With MACE-MPA-0 (machine-learned potential), we obtain for CsHgBrI2(110) surface [P21/m, monoclinic] (10.2 Å thick film) a surface energy of 0.03 J/m2.
Calculations on a neutral Sb vacancy defect (VSb) (4-fold site) in hafnium zirconium platinum antimonide (HfZr2Pt4Sb4) [I-42m, tetragonal] (33-atom cell, μi = μi(pure element)) with r2SCAN yield a formation energy of 4.17 eV.
With r2SCAN, we obtain for the Co-Cu-Ag-Al compound Co2CuAg3Al4 [Amm2, orthorhombic] a formation energy of 0.16 eV/atom.
With HSE06, we obtain for the V-Pd compound V2Pd [Fmmm, orthorhombic] a density of states within about 0.4 eV of the Fermi level of 1.016 states/eV per atom.
Calculations on AgBi2S3F [P21/m, monoclinic] with HSE06 (remark: doubtful: it relaxed to a cell whose proportions differ from the given one's by over 8%) yield a volume of 22.5 Å³/atom.
With PBEsol+DMFT, we obtain for strontium nickel oxide (SrNiO3) [R-3m, rhombohedral] a calculated band gap of 0.00 eV.
With HSE06, we obtain for calcium tin selenide (Ca2SnSe4) [Pbam, orthorhombic] a volume of 26.2 Å³/atom.
With BEEF-vdW, we obtain for the (010) surface of Sn2Te5 [C2/m] (6.4 Å film) a work function of 4.52 eV.